Computed values

crystal  symmetry  system  functional  remark  result
(111)-oriented orthorhombic Ga3 Ti4 Zn1 surface  Fmmm  terminated by a half-occupied layer of Zn, with Ti beneath  r2SCAN meta-GGA  -  tensile surface stress τ averaged over in-plane directions 1.8 N/m
(100)-oriented tetragonal N1 O1 Ti2 surface  P4/mmm  terminated by a half-occupied layer of TiO, with TiN beneath  r2SCAN meta-GGA  -  Δz of surface Ti (positive away from the slab center) -0.28 angstrom; Δz of surface O (positive away from the slab center) -0.13 angstrom
orthorhombic As4 Sn1 Sr3  Pnma  substitutional phosphorus impurity at the arsenic site, site 4c at 0.18 0.25 0.79, in the growth that favours it most  r2SCAN+rVV10 with HSE06 band edges  -  E_form at the VBM (q = 0) 0.03 eV
GaAs (gallium arsenide)  -  zirconium hopping between interstitial positions, +2 charge state, unpaired electrons: 2  r2SCAN meta-GGA  The search reached its limit of time before it had tried every likely hop, so a lower path is likelier than usual; If the spin changes on the way, to 0 unpaired electrons, the barrier in r2SCAN could be as low as 1.20 eV; If the spin changes on the way, to 0 unpaired electrons, the barrier in HSE06 could be as low as 1.32 eV  3D migration barrier 1.81 eV